Computed values

1. BaSc2F8 (C2/m): DFT-r2SCAN mean Ba on-site force constant 118 N/m, mean Sc on-site force constant 242 N/m, mean F on-site force constant 113 N/m
2. WMo (Cmmm): DFT-r2SCAN mean W on-site force constant 274 N/m, mean Mo on-site force constant 251 N/m
3. BaLaCuS3 (Pnma): DFT-r2SCAN mean Ba on-site force constant 80 N/m, mean La on-site force constant 106 N/m, mean Cu on-site force constant 55 N/m, mean S on-site force constant 94 N/m
4. HfCl4 (P2/c): r²SCAN+rVV10 mean Hf on-site force constant 282 N/m, mean Cl on-site force constant 98 N/m